When a C atom (in a molecule with no bond to the surface; bonded to 2 H, C and S) of intact adsorbed EtSH on OH-terminated amorphous SiO<sub>2</sub> (4.1 OH nm⁻²) (adsorbed at an areal density of 0.69/nm²) is calculated with r2SCAN+rVV10 (remark: one small patch, and a learned potential made the glass; the surface is metastable, as it has a lower form), the bond length d(C-H) is 1.09 angstrom, the interatomic distance between bonded C atoms is 1.51 angstrom, the bond length d(C-S) is 1.83 angstrom and the z − z(top heavy atom of the adsorbate-free surface) is -0.6 angstrom. We ran HSE06 at r2SCAN's lattice on the C-Sr pair (CO–SrHf) in monoclinic ZrHfO<sub>4</sub> (Pc) (polar orthorhombic phase, Hf and Zr in alternate (001) planes, charge +4, at a 3-fold site of O, C1 symmetry, local vibrational mode: the 2nd highest of 5) (remark: its lab check passed, but had no case like this; the structure changed as it relaxed) and found that its ν<sub>harm</sub> is 1493 cm^-1. We ran r2SCAN+rVV10 on the F interstitial (F<sub>i</sub>) in cubic In<sub>4</sub>AsP<sub>3</sub> (P-43m) (atomically ordered alloy) and found that its Q<sub>Bader</sub>(F), q = -1 is -0.85 e. We ran PBEsol on r2SCAN geometries on a vacant Ta site in amorphous Ta<sub>50</sub>Si<sub>20</sub>N<sub>30</sub> (averaged over the different sites) (remark: not checked against measurements; a learned potential made the glass; sites were chosen for an easy hop of the host's atom) and found that its formation energy under Ta-rich conditions (μ_Ta set to bulk Ta) is 1.68 eV. When the elementary step SiN* → N* + Si* on the Si-terminated NbSi<sub>2</sub>(10-12) slab is calculated with harmonic transition-state theory on optB88-vdW//rev-vdW-DF2 (remark: the same calculation in rev-vdW-DF2 missed its lab check on barriers; the surface itself rearranges), the log10 of the backward rate constant in site⁻¹ s⁻¹ at 300 °C and unit coverages is 7.3. We ran r2SCAN+rVV10 on the reaction Ru(EtCp)(NC4H4) → C11H12NRu* + H* (by C-H scission; Ru(EtCp)(NC4H4) = (ethylcyclopentadienyl)(pyrrolyl)ruthenium) on Cu<sub>2</sub>O(100) slab with 5.6 bridge-bonded OH per nm² (native Cu oxide model) (slab cell with a surface area of 1.43 nm²) (remark: this method missed its lab check on barriers) and found that its E<sub>a</sub> from the adsorbed state is 1.57 eV and its TS energy relative to separated reactants is 0.39 eV. We ran DFT-r2SCAN on an O atom (bonded to 1 In and 3 Zn; 3.80 Å from the defect) at an O vacancy (charge +2; the missing O was bonded to 3 In and 1 Zn; nearest metals In at 2.0 Å, In at 2.2 Å, In at 2.6 Å, Zn at 2.8 Å and Zn at 2.9 Å) in amorphous In-Zn-O with In:Zn = 1:3 (remark: such values missed their lab check; a learned potential made the glass; includes a lasting rearrangement of the glass) and found that its ¹⁷O quadrupolar coupling constant C_Q is 2.27 MHz and its electric-field-gradient (EFG) asymmetry η is 0.17. We ran DFT-r2SCAN on an O atom (neighbours Ga at 1.83 Å (which has 5 O), Ga at 1.90 Å (3 O), Ga at 1.92 Å (5 O); 2.64 Å from the defect) at an O vacancy holding one H (charge -1; as H on metal; the missing O was bonded to 1 In and 2 Ga; nearest metals Ga at 1.4 Å, In at 1.9 Å, Ga at 2.1 Å, In at 3.4 Å and Ga at 3.5 Å) in amorphous In-Ga-Zn oxide (In:Ga:Zn = 1:4:1) (remark: such values missed their lab check; a learned potential made the glass; metals trap two of the electrons, and in HSE06 such forms are almost never as stable as charge +1) and found that its ¹⁷O quadrupolar coupling constant C_Q is 5.34 MHz and its electric-field-gradient (EFG) asymmetry η is 0.30.